Simulation summary

Task: estimate the DFT (r2SCAN) result for interstitial P in zinc-blende AlAs (F-43m) (remark: the guest may have taken a host atom's site).
Answer: Bader charge of the P atom in charge state +3 -2.03 e

Task: estimate the r2SCAN+rVV10 result for a single Na atom on unsupported pristine single-layer graphene at 2% equibiaxial tensile strain (remark: this method missed its lab check; may not be converged).
Answer: E_b at the lowest-energy site, relative to the free atom (positive = bound) 1.13 eV, transition-state energy relative to the isolated atom, for passage through the sheet 12.07 eV, energy change on moving one Na atom from the bulk to its most stable site 0.00 eV and ΔE_TS for passing through the sheet (ref. bulk Na) 13.20 eV